Relaxed structures from a DFT study of these cases:
- MoCl5 adsorbed on a full inhibitor layer of octylphosphonic acid (bound by OctPO3H2 → OctPO3H2*; 4.5 per nm²) on amorphous Al2O3 with 7.2 OH per nm²
- the reaction [C8H18O3P]H* + MoCl5 → [C8H18O3P]MoCl4* + HCl at a full inhibitor layer of octylphosphonic acid (bound by OctPO3H2 → OctPO3H2*; 4.5 per nm²) on amorphous Al2O3 with 7.2 OH per nm²
- the reaction MoCl5 → MoCl4* + Cl* at a full inhibitor layer of octylphosphonic acid (bound by OctPO3H2 → OctPO3H2*; 4.5 per nm²) on amorphous Al2O3 with 7.2 OH per nm²
- the reaction O-H* + MoCl5 → O-MoCl4* + HCl at a full inhibitor layer of octylphosphonic acid (bound by OctPO3H2 → OctPO3H2*; 4.5 per nm²) on amorphous Al2O3 with 7.2 OH per nm²
- MoCl5 adsorbed on a full inhibitor layer of octylphosphonic acid (bound by OctPO3H2 → OctPO3H2*; 4.5 per nm²), less one molecule per cell, on amorphous Al2O3 with 7.2 OH per nm²
- the reaction [C8H17O3P]H* + MoCl5 → [C8H17O3P]MoCl4* + HCl at a full inhibitor layer of octylphosphonic acid (bound by OctPO3H2 → OctPO3H2*; 4.5 per nm²), less one molecule per cell, on amorphous Al2O3 with 7.2 OH per nm²
- the reaction O-H* + MoCl5 → O-MoCl4* + HCl at a full inhibitor layer of octylphosphonic acid (bound by OctPO3H2 → OctPO3H2*; 4.5 per nm²), less one molecule per cell, on amorphous Al2O3 with 7.2 OH per nm²
- the reaction MoCl5 → MoCl4* + Cl* at a full inhibitor layer of octylphosphonic acid (bound by OctPO3H2 → OctPO3H2*; 4.5 per nm²), less one molecule per cell, on amorphous Al2O3 with 7.2 OH per nm²

They can include metastable forms and reference structures, such as a clean host or a free molecule. Learned potentials proposed many of the starting structures, and made any amorphous part.

A slab (Al36C40Cl5H109MoO76P5, net moment 1 μB), relaxed in r2SCAN+rVV10 with the first 52 atoms held:
272
Lattice="10.3634 0 0 -0.0736 10.699 0 0 0 37.5" pbc="T T F"
H 0.559 4.656 6
H 9.607 0.713 6.199
H 5.632 10.403 6.731
O 0.467 5.129 6.829
O 9.748 10.666 6.761
H 9.216 6.821 7.071
O 5.081 10.394 7.52
H 5.85 3.325 7.611
H 1.074 0.032 7.696
O 8.667 6.339 7.703
O 9.895 2.857 7.856
O 7.309 9.059 7.923
O 7.394 1.112 8.008
O 5.21 2.731 8.013
O 2.407 3.369 8.13
Al 9.449 4.684 8.081
Al 1.776 5.05 8.104
O 2.843 6.349 8.106
Al 8.641 10.293 8.097
O 1.708 0.529 8.281
Al 1.059 2.227 8.485
Al 5.694 1.061 8.626
O 7.882 4.029 8.639
O 9.609 8.793 8.656
Al 5.698 9.097 8.78
Al 8.473 2.212 8.85
Al 8.071 7.672 8.858
O 3.776 9.044 9.201
Al 3.864 3.176 9.336
O 0.419 4.942 9.326
O 9.387 0.712 9.424
Al 3.141 7.388 9.432
O 4.031 1.361 9.509
O 6.329 7.542 9.528
Al 2.936 10.63 9.5
O 5.972 10.427 9.972
Al 6.879 4.149 10.114
O 0.801 2.328 10.245
O 5.134 4.168 10.174
Al 10.305 8.272 10.16
O 1.593 7.613 10.329
O 9.011 7.104 10.36
O 7.605 2.534 10.503
O 2.728 4.054 10.619
Al 0.226 0.58 10.739
O 4.096 6.629 10.674
Al 0.954 4.024 10.782
O 1.936 10.629 10.955
O 7.274 5.504 11.122
Al 5.875 6.843 11.183
O 9.971 9.604 11.252
Al 4.009 4.947 11.604
Al 5.953 10.125 11.63
Al 8.89 5.918 11.701
O 10.009 4.515 11.915
Al 8.056 1.833 12.109
Al 2.033 7.201 12.081
O 6.401 8.471 12.204
O 9.761 1.273 12.288
O 4.432 10.576 12.406
O 6.924 0.558 12.625
O 4.62 3.527 12.649
O 5.259 5.963 12.595
O 0.294 7.408 12.632
O 2.523 5.628 12.713
Al 2.624 10.362 12.659
Al 10.136 9.117 12.877
O 2.79 8.52 12.974
O 2.345 1.477 13.2
O 7.755 3.184 13.222
O 8.58 5.933 13.509
O 0.969 10.189 13.49
Al 0.585 1.216 13.687
Al 3.577 2.575 13.676
Al 6.068 3.423 13.738
Al 9.431 4.269 13.832
Al 7.109 8.579 13.883
O 8.854 8.663 13.945
Al 5.326 0.275 13.958
O 0.158 2.86 14.253
Al 5.168 6.231 14.273
Al 9.968 6.926 14.313
O 5.125 1.95 14.444
O 0.476 5.373 14.496
Al 2.235 5.482 14.607
O 2.905 3.806 14.749
O 3.647 10.148 14.725
O 6.522 7.223 14.806
Al 2.867 8.43 14.845
H 0.793 3.231 14.882
O 5.999 4.769 14.885
O 3.602 6.763 14.852
O 6.375 9.925 14.866
O 1.076 7.886 15.093
O 10.307 0.632 15.392
Al 7.522 5.78 15.428
H 3.394 0.019 15.471
O 8.541 4.276 15.518
H 10.274 10.369 15.475
H 9.311 0.937 15.626
H 3.315 3.668 15.659
O 8.004 1.341 15.903
O 9.024 6.876 15.904
H 1.023 7.699 16.04
O 2.784 1.362 16.235
H 8.786 7.777 16.176
Al 7.044 10.622 16.355
Al 8.181 2.942 16.567
O 2.207 5.451 16.612
H 1.951 1.319 16.725
O 2.856 8.712 16.693
H 3.349 1.941 16.78
O 8.265 9.475 17.014
H 5.744 3.48 17.105
O 3.995 3.692 17.058
O 6.89 5.945 17.196
O 6.647 3.257 17.427
H 9.524 5.809 17.475
H 5.287 5.906 17.506
P 3.253 4.915 17.577
O 5.957 0.165 17.653
H 7.962 8.704 17.736
H 8.824 10.106 17.655
O 9.374 2.753 17.843
H 0.222 8.534 17.848
O 4.37 6.021 17.89
P 2.517 8.88 18.162
H 1.01 7.017 18.273
H 6.588 2.691 18.353
O 9.135 5.649 18.357
O 1.107 1.679 18.518
P 7.698 6.313 18.46
C 0.949 8.078 18.532
O 9.373 0.281 18.633
H 1.559 0.78 18.646
H 4.02 7.405 18.597
O 7.754 7.802 18.681
O 2.404 10.299 18.659
P 9.915 1.673 18.786
H 1.845 3.723 18.953
O 3.666 8.229 19.023
H 3.648 0.367 19.094
P 5.853 0.655 19.127
C 2.491 4.582 19.151
O 4.367 1.014 19.417
O 6.665 1.898 19.406
H 1.84 5.414 19.424
H 6.856 4.475 19.694
H 4.313 3.658 19.877
C 7.007 5.537 19.903
H 9.755 8.116 20.003
C 0.468 8.301 19.973
H 5.745 9.147 19.968
H 7.354 9.855 20.019
H 6.018 5.982 20.056
H 0.597 9.361 20.208
C 6.299 10.051 20.229
C 3.482 4.254 20.271
C 9.657 2.249 20.462
H 8.602 2.529 20.526
H 10.257 3.156 20.598
H 3.911 5.185 20.661
H 2.247 7.41 20.823
H 2.462 2.521 20.999
H 8.855 5.273 20.986
H 0.796 6.43 21.007
C 1.174 7.46 21.034
C 7.869 5.718 21.154
H 9.417 0.286 21.303
H 8.03 6.784 21.348
C 2.829 3.472 21.403
H 0.684 0.916 21.454
C 9.988 1.196 21.517
C 6.092 10.417 21.698
H 1.95 4.019 21.775
H 6.716 0.637 21.932
H 5.033 10.638 21.877
H 6.993 4.011 22.114
H 4.7 2.745 22.166
C 7.204 5.062 22.354
C 0.986 8.04 22.428
H 6.012 8.375 22.378
H 1.279 9.098 22.402
H 6.225 5.53 22.522
H 7.608 9.1 22.481
C 3.782 3.201 22.558
C 6.54 9.303 22.637
H 10.285 8.03 22.702
C 9.674 1.672 22.929
H 8.618 1.972 22.982
H 4.082 4.154 23.014
H 10.257 2.576 23.149
H 3.01 1.299 23.206
H 2.852 7.284 23.173
H 8.992 4.651 23.484
C 1.806 7.34 23.505
C 3.188 2.297 23.631
C 8.016 5.129 23.638
H 1.467 6.303 23.629
H 9.326 10.401 23.756
H 2.203 2.679 23.931
H 8.221 6.176 23.895
H 0.655 0.343 23.955
C 9.957 0.618 23.991
C 6.287 9.64 24.1
H 5.217 9.845 24.239
H 6.807 10.575 24.352
H 7.086 3.403 24.51
H 5.079 1.873 24.576
H 1.994 9.129 24.669
C 7.284 4.448 24.785
H 6.216 7.609 24.811
C 1.743 8.073 24.837
C 4.066 2.18 24.87
H 6.295 4.912 24.903
H 7.793 8.361 24.959
C 6.717 8.551 25.073
H 0.71 8.071 25.209
H 4.172 3.172 25.328
C 9.607 1.084 25.396
H 8.541 1.348 25.439
H 3.55 0.19 25.487
H 3.696 7.498 25.533
H 10.154 2.011 25.613
C 3.526 1.203 25.905
C 2.665 7.515 25.911
H 9 4.03 26.023
H 2.469 1.426 26.094
C 8.007 4.483 26.122
H 2.4 6.472 26.113
H 9.32 9.821 26.266
H 8.176 5.524 26.421
H 0.554 10.517 26.446
C 9.922 0.062 26.478
C 6.411 8.904 26.522
H 5.339 9.117 26.623
H 6.927 9.837 26.783
H 7.144 2.695 26.934
Cl 1.496 3.908 26.979
H 2.912 9.365 27.007
H 5.354 1.005 27.055
C 4.3 1.248 27.215
C 7.218 3.755 27.203
H 6.188 4.13 27.203
H 6.302 6.883 27.243
C 2.599 8.336 27.192
H 7.877 7.626 27.434
C 6.8 7.822 27.518
H 4.259 2.25 27.649
H 1.578 8.374 27.576
C 9.557 0.545 27.875
H 8.478 0.734 27.926
H 3.906 0.544 27.952
H 10.039 1.515 28.046
H 3.24 7.931 27.978
H 8.84 3.53 28.62
C 7.809 3.893 28.597
Cl 3.952 5.158 28.565
Cl 0.248 6.185 28.812
H 9.449 9.283 28.801
H 7.82 4.939 28.915
C 6.454 8.19 28.954
H 0.615 10.139 28.991
C 9.893 10.269 28.97
Mo 1.845 4.654 29.14
H 5.379 8.356 29.065
H 7.239 3.324 29.335
H 6.96 9.111 29.255
H 6.743 7.405 29.656
Cl 1.438 2.649 29.995
H 9.576 10.609 29.958
Cl 2.246 5.574 31.213

A slab (Al36C40Cl5H109MoO76P5, net moment 1 μB), relaxed in r2SCAN+rVV10 with the first 52 atoms held:
272
Lattice="10.3634 0 0 -0.0736 10.699 0 0 0 37.5" pbc="T T F"
H 0.559 4.656 6
H 9.607 0.713 6.199
H 5.632 10.403 6.731
O 0.467 5.129 6.829
O 9.748 10.666 6.761
H 9.216 6.821 7.071
O 5.081 10.394 7.52
H 5.85 3.325 7.611
H 1.074 0.032 7.696
O 8.667 6.339 7.703
O 9.895 2.857 7.856
O 7.309 9.059 7.923
O 7.394 1.112 8.008
O 5.21 2.731 8.013
O 2.407 3.369 8.13
Al 9.449 4.684 8.081
Al 1.776 5.05 8.104
O 2.843 6.349 8.106
Al 8.641 10.293 8.097
O 1.708 0.529 8.281
Al 1.059 2.227 8.485
Al 5.694 1.061 8.626
O 7.882 4.029 8.639
O 9.609 8.793 8.656
Al 5.698 9.097 8.78
Al 8.473 2.212 8.85
Al 8.071 7.672 8.858
O 3.776 9.044 9.201
Al 3.864 3.176 9.336
O 0.419 4.942 9.326
O 9.387 0.712 9.424
Al 3.141 7.388 9.432
O 4.031 1.361 9.509
O 6.329 7.542 9.528
Al 2.936 10.63 9.5
O 5.972 10.427 9.972
Al 6.879 4.149 10.114
O 0.801 2.328 10.245
O 5.134 4.168 10.174
Al 10.305 8.272 10.16
O 1.593 7.613 10.329
O 9.011 7.104 10.36
O 7.605 2.534 10.503
O 2.728 4.054 10.619
Al 0.226 0.58 10.739
O 4.096 6.629 10.674
Al 0.954 4.024 10.782
O 1.936 10.629 10.955
O 7.274 5.504 11.122
Al 5.875 6.843 11.183
O 9.971 9.604 11.252
Al 4.009 4.947 11.604
Al 5.953 10.125 11.63
Al 8.89 5.918 11.701
O 10.008 4.514 11.914
Al 8.057 1.834 12.109
Al 2.032 7.202 12.082
O 6.403 8.469 12.204
O 9.762 1.273 12.289
O 4.432 10.572 12.409
O 6.923 0.561 12.622
O 4.623 3.527 12.649
O 5.259 5.964 12.596
O 0.294 7.408 12.631
O 2.522 5.629 12.711
Al 2.623 10.36 12.657
Al 10.136 9.116 12.877
O 2.788 8.521 12.977
O 2.348 1.473 13.201
O 7.757 3.184 13.225
O 8.579 5.934 13.507
O 0.968 10.189 13.489
Al 0.588 1.217 13.687
Al 3.581 2.572 13.672
Al 6.071 3.424 13.739
Al 9.428 4.269 13.833
Al 7.111 8.572 13.882
O 8.855 8.659 13.947
Al 5.328 0.273 13.959
O 0.157 2.861 14.251
Al 5.169 6.231 14.275
Al 9.964 6.926 14.313
O 5.128 1.949 14.443
O 0.473 5.374 14.493
Al 2.233 5.481 14.601
O 2.9 3.803 14.739
O 3.654 10.14 14.737
O 3.602 6.764 14.849
O 6.522 7.222 14.815
H 0.798 3.235 14.873
O 6.001 4.769 14.887
Al 2.865 8.428 14.85
O 6.385 9.925 14.858
O 1.072 7.887 15.094
O 10.331 0.638 15.403
Al 7.519 5.779 15.443
H 3.405 0.012 15.483
O 8.54 4.276 15.523
H -0.058 10.376 15.488
H 9.335 0.939 15.636
H 3.326 3.67 15.645
O 8.025 1.341 15.902
O 9.022 6.874 15.908
H 1.02 7.699 16.041
O 2.802 1.365 16.245
H 8.786 7.774 16.184
Al 7.059 10.622 16.341
Al 8.187 2.941 16.573
O 2.208 5.451 16.596
H 1.969 1.329 16.737
O 2.84 8.702 16.705
H 3.376 1.935 16.788
O 4.024 3.714 17.022
O 8.263 9.471 17.023
H 5.748 3.48 17.118
O 6.892 5.941 17.216
O 6.652 3.249 17.438
H 9.519 5.818 17.475
H 5.289 5.922 17.516
O 5.954 0.177 17.612
P 3.262 4.919 17.552
H 7.958 8.715 17.742
H 8.82 10.113 17.667
O 9.369 2.761 17.86
O 4.362 6.038 17.88
H 0.186 8.585 17.907
P 2.494 8.877 18.173
H 0.954 7.042 18.276
H 6.593 2.685 18.355
O 9.142 5.655 18.362
O 1.1 1.679 18.532
P 7.702 6.311 18.482
O 9.37 0.282 18.624
H 3.99 7.396 18.613
C 0.923 8.098 18.557
H 1.543 0.775 18.655
O 7.75 7.798 18.706
O 2.389 10.299 18.662
P 9.908 1.674 18.795
H 1.904 3.654 18.91
H 3.605 0.432 19.009
O 3.627 8.214 19.046
P 5.799 0.664 19.082
C 2.503 4.546 19.114
O 4.321 1.109 19.276
O 6.658 1.861 19.413
H 1.807 5.342 19.379
H 6.928 4.446 19.728
H 5.798 9.079 19.684
H 4.379 3.74 19.828
C 7.036 5.515 19.931
C 0.499 8.285 20.025
H 6.03 5.919 20.086
H 9.771 8.221 20.073
C 3.508 4.27 20.23
C 6.099 10.001 20.18
H 0.762 9.298 20.339
H 7.19 9.966 20.275
C 9.627 2.218 20.48
H 8.562 2.464 20.523
H 3.872 5.222 20.635
H 10.196 3.137 20.65
H 0.704 6.28 20.765
H 2.197 7.211 20.818
H 2.623 2.455 20.943
H 8.915 5.371 20.981
C 1.115 7.273 20.982
H 9.652 0.161 21.09
C 7.903 5.743 21.173
C 2.925 3.425 21.355
H 7.994 6.818 21.365
H 4.331 10.146 21.398
C 9.954 1.128 21.503
C 5.416 10.11 21.542
H 0.674 1.071 21.664
H 2.019 3.901 21.753
H 5.509 7.998 21.942
H 5.767 0.352 22.035
H 4.855 2.802 22.037
H 7.213 3.974 22.186
C 7.33 5.045 22.398
C 0.862 7.588 22.449
C 3.937 3.221 22.47
C 5.765 8.937 22.451
H 6.319 5.426 22.594
H 10.144 7.628 22.639
H 6.852 8.912 22.614
H 8.156 1.356 22.65
H 1.25 8.588 22.684
C 9.238 1.303 22.837
H 4.216 4.2 22.885
H 1.133 5.56 23.105
H 3.216 1.33 23.211
H 2.585 6.537 23.192
H 9.358 9.902 23.228
H 9.517 2.256 23.307
H 9.202 4.858 23.445
C 1.5 6.56 23.372
C 3.464 2.326 23.604
C 8.187 5.227 23.643
H 3.968 8.989 23.64
C 9.538 0.145 23.781
C 5.055 9.006 23.796
H 8.292 6.3 23.856
H 2.535 2.728 24.032
H 0.228 0.193 24.09
H 5.433 1.773 24.27
H 5.177 6.919 24.333
H 5.278 9.974 24.263
C 4.514 2.198 24.699
H 7.53 3.447 24.66
H 7.534 10.652 24.713
C 1.236 6.804 24.849
C 5.456 7.894 24.755
H 6.551 7.882 24.847
C 7.616 4.522 24.865
C 8.655 0.088 25.018
H 6.592 4.879 25.037
H 0.154 6.821 25.028
H 4.789 3.201 25.052
H 1.603 7.801 25.129
H 3.773 0.363 25.54
H 8.697 1.048 25.549
H 1.495 4.762 25.47
H 8.895 8.701 25.452
H 2.955 5.725 25.562
C 1.874 5.754 25.749
C 4.071 1.359 25.887
H 9.463 4.391 25.974
C 8.992 9.667 25.965
C 8.433 4.738 26.131
H 3.759 7.993 26.086
C 4.853 8.047 26.146
H 10.06 9.774 26.194
H 3.171 1.812 26.316
H 8.506 5.816 26.328
H 6.075 0.835 26.522
H 5.083 9.052 26.523
C 5.155 1.243 26.949
H 4.987 6.02 26.866
H 6.459 6.95 27.049
H 7.143 9.463 27.043
C 5.368 7.012 27.14
Cl 0.527 1.872 27.167
H 7.86 2.956 27.185
C 1.605 6.01 27.224
C 8.202 9.632 27.265
H 5.398 2.223 27.365
C 7.842 4.04 27.351
H 6.785 4.315 27.438
H 0.533 5.997 27.432
H 1.984 6.991 27.524
H 8.254 10.619 27.742
H 4.859 0.592 27.776
H 8.647 7.573 27.764
H 2.079 5.26 27.862
Cl 2.067 9.919 27.889
C 8.698 8.561 28.227
H 9.742 8.727 28.505
H 9.622 4.114 28.591
C 8.563 4.377 28.649
C 5.003 7.329 28.584
H 3.921 7.366 28.724
H 8.501 5.447 28.865
H 5.405 8.303 28.877
Mo 1.424 0.963 29.095
H 8.106 8.529 29.144
Cl 2.761 2.754 29.245
H 5.403 6.582 29.273
H 8.129 3.844 29.498
Cl 9.819 0.948 30.112
Cl 2.497 0.071 30.929

A slab (Al36C40Cl5H109MoO76P5, net moment 1 μB), relaxed in r2SCAN+rVV10 with the first 52 atoms held:
272
Lattice="10.3634 0 0 -0.0736 10.699 0 0 0 37.5" pbc="T T F"
H 0.559 4.656 6
H 9.607 0.713 6.199
H 5.632 10.403 6.731
O 0.467 5.129 6.829
O 9.748 10.666 6.761
H 9.216 6.821 7.071
O 5.081 10.394 7.52
H 5.85 3.325 7.611
H 1.074 0.032 7.696
O 8.667 6.339 7.703
O 9.895 2.857 7.856
O 7.309 9.059 7.923
O 7.394 1.112 8.008
O 5.21 2.731 8.013
O 2.407 3.369 8.13
Al 9.449 4.684 8.081
Al 1.776 5.05 8.104
O 2.843 6.349 8.106
Al 8.641 10.293 8.097
O 1.708 0.529 8.281
Al 1.059 2.227 8.485
Al 5.694 1.061 8.626
O 7.882 4.029 8.639
O 9.609 8.793 8.656
Al 8.473 2.212 8.85
Al 5.698 9.097 8.78
Al 8.071 7.672 8.858
O 3.776 9.044 9.201
Al 3.864 3.176 9.336
O 0.419 4.942 9.326
O 9.387 0.712 9.424
Al 3.141 7.388 9.432
O 4.031 1.361 9.509
O 6.329 7.542 9.528
Al 2.936 10.63 9.5
O 5.972 10.427 9.972
Al 6.879 4.149 10.114
O 0.801 2.328 10.245
O 5.134 4.168 10.174
Al 10.305 8.272 10.16
O 1.593 7.613 10.329
O 9.011 7.104 10.36
O 7.605 2.534 10.503
O 2.728 4.054 10.619
Al 0.226 0.58 10.739
O 4.096 6.629 10.674
Al 0.954 4.024 10.782
O 1.936 10.629 10.955
O 7.274 5.504 11.122
Al 5.875 6.843 11.183
O 9.971 9.604 11.252
Al 4.009 4.947 11.604
Al 5.953 10.124 11.631
Al 8.889 5.92 11.704
O 10.007 4.516 11.917
Al 8.057 1.831 12.109
Al 2.03 7.201 12.078
O 6.4 8.468 12.207
O 9.762 1.273 12.288
O 4.434 10.577 12.407
O 6.925 0.558 12.625
O 4.619 3.526 12.649
O 5.259 5.961 12.595
O 0.29 7.403 12.629
O 2.519 5.628 12.71
Al 2.626 10.363 12.658
Al 10.135 9.115 12.876
O 2.791 8.518 12.969
O 2.343 1.476 13.196
O 7.756 3.182 13.223
O 8.572 5.925 13.519
O 0.97 10.185 13.487
Al 0.584 1.211 13.688
Al 3.575 2.573 13.673
Al 6.068 3.418 13.737
Al 9.435 4.262 13.834
Al 7.105 8.578 13.89
O 8.852 8.65 13.936
Al 5.329 0.276 13.963
O 0.166 2.86 14.25
Al 5.168 6.228 14.272
Al 9.963 6.932 14.315
O 5.122 1.952 14.444
O 0.47 5.377 14.495
Al 2.231 5.486 14.597
O 2.899 3.809 14.74
O 3.64 10.15 14.718
O 3.603 6.763 14.846
O 6.522 7.216 14.813
Al 2.868 8.43 14.836
H 0.81 3.23 14.87
O 6.003 4.766 14.884
O 6.369 9.921 14.866
O 1.077 7.888 15.091
O 10.307 0.632 15.389
Al 7.534 5.77 15.401
H 3.382 0.022 15.46
O 8.544 4.262 15.525
H 10.28 10.371 15.484
H 9.3 0.931 15.63
H 3.305 3.669 15.651
O 8.012 1.318 15.908
O 9.018 6.882 15.906
H 1.027 7.707 16.038
O 2.767 1.372 16.212
H 8.763 7.786 16.188
Al 7.076 10.575 16.367
Al 8.183 2.92 16.57
O 2.199 5.465 16.597
H 1.928 1.328 16.694
O 2.865 8.703 16.683
H 3.331 1.938 16.769
O 8.216 9.346 16.965
H 5.741 3.469 17.088
O 3.982 3.7 17.05
O 6.907 5.933 17.213
O 6.643 3.259 17.419
H 9.519 5.892 17.37
H 5.263 5.898 17.509
P 3.236 4.921 17.564
H 8.805 9.9 17.565
O 5.975 0.182 17.654
O 9.332 2.745 17.889
O 4.357 6.022 17.899
H 0.251 8.569 17.918
H 7.862 8.415 17.975
P 2.553 8.901 18.153
H 6.587 2.699 18.35
O 9.201 5.68 18.279
H 1.042 7.039 18.291
O 1.094 1.686 18.488
P 7.737 6.223 18.465
O 9.378 0.249 18.607
H 1.564 0.801 18.617
H 4.052 7.431 18.597
C 0.999 8.095 18.567
O 2.438 10.326 18.627
P 9.903 1.636 18.787
O 7.728 7.732 18.777
H 1.834 3.716 18.935
O 3.724 8.273 19.005
H 3.676 0.367 19.101
P 5.883 0.663 19.129
C 2.467 4.586 19.131
O 6.676 1.92 19.41
H 1.804 5.409 19.402
O 4.399 0.995 19.454
H 4.3 3.68 19.834
H 7.063 4.364 19.776
H 5.848 9.144 19.937
C 7.18 5.435 19.961
C 0.585 8.302 20.032
H 7.438 9.908 19.965
H 9.87 8.144 20.111
C 3.473 4.275 20.238
H 6.192 5.842 20.201
C 6.381 10.059 20.203
H 0.751 9.353 20.281
C 9.688 2.171 20.488
H 8.626 2.408 20.598
H 10.259 3.096 20.628
H 3.903 5.21 20.616
H 2.368 7.307 20.743
H 9.161 5.309 20.779
H 2.429 2.564 20.976
H 0.884 6.412 21.042
C 1.32 7.419 21.038
C 8.186 5.694 21.091
H 8.309 6.773 21.231
H 9.548 0.183 21.291
H 0.8 0.861 21.383
C 2.847 3.493 21.382
C 10.1 1.105 21.503
C 6.208 10.374 21.687
H 2.008 4.059 21.812
H 6.779 0.623 21.926
H 5.145 10.515 21.915
H 4.721 2.664 21.993
H 7.624 3.988 22.292
H 6.306 8.31 22.293
H 7.848 9.146 22.345
C 7.817 5.06 22.426
C 1.285 7.989 22.448
H 1.695 9.007 22.423
C 3.859 3.154 22.463
C 6.778 9.265 22.564
H 6.887 5.497 22.809
H 0.246 8.092 22.788
C 9.839 1.533 22.941
H 4.239 4.079 22.918
H 9.867 4.831 23.012
H 2.903 1.335 23.088
H 8.774 1.784 23.051
H 3.101 7.027 23.078
H 0.029 2.457 23.156
C 8.948 5.268 23.428
H 1.645 6.157 23.536
H 9.146 6.344 23.521
C 2.077 7.163 23.454
C 3.303 2.247 23.551
H 9.613 10.236 23.733
H 0.921 0.241 23.877
C 10.215 0.471 23.964
H 5.193 1.382 24.043
H 2.453 2.739 24.043
C 6.585 9.522 24.051
H 5.511 9.599 24.268
H 7.016 10.498 24.312
C 4.365 1.867 24.572
H 8.507 3.614 24.738
H 6.793 7.469 24.663
H 2.503 8.841 24.718
C 8.708 4.689 24.815
C 2.127 7.815 24.828
H 8.28 8.394 24.751
C 7.199 8.451 24.941
H 4.783 2.782 25.01
H 1.106 7.916 25.22
H 3.287 0.132 25.254
H 0.422 4.427 25.317
H 7.807 5.136 25.253
C 9.905 0.889 25.394
H 8.825 1.063 25.492
H 4.012 6.994 25.461
H 0.018 1.858 25.595
C 3.869 0.953 25.69
C 9.898 4.922 25.74
H 10.137 5.994 25.755
C 2.988 7.083 25.848
H 2.619 6.057 25.971
H 4.724 0.483 26.188
H 2.122 2.109 26.282
H 9.788 9.615 26.252
H 0.988 10.396 26.338
C 6.955 8.695 26.423
C 10.275 10.58 26.443
H 5.873 8.718 26.612
C 3.025 1.683 26.724
H 7.327 9.691 26.7
Cl 6.822 2.255 26.882
H 7.261 6.651 26.984
H 3.398 8.808 27.098
H 3.581 2.526 27.152
H 9.458 3.37 27.162
C 9.693 4.44 27.17
H 8.683 7.653 27.167
C 3.003 7.792 27.196
C 7.595 7.641 27.314
H 2.721 1.033 27.547
H 8.812 4.941 27.592
H 1.99 7.876 27.599
H 1.429 4.188 27.663
C 10.051 0.32 27.872
Cl 5.283 4.758 27.851
H 3.612 7.263 27.931
H 8.967 0.438 27.993
H 0.123 1.312 28.041
C 0.542 4.694 28.055
H 0.774 5.762 28.108
C 7.268 7.825 28.789
H 10.108 9.041 28.752
Mo 5.917 2.821 28.888
C 0.148 10.044 28.913
H 1.237 9.972 28.859
H 6.189 7.774 28.956
Cl 5.549 0.582 29.143
H 0.385 4.337 29.075
H 7.611 8.798 29.149
H 7.738 7.055 29.406
H 10.247 10.35 29.927
Cl 7.637 3.311 30.141
Cl 4.05 3.105 30.171
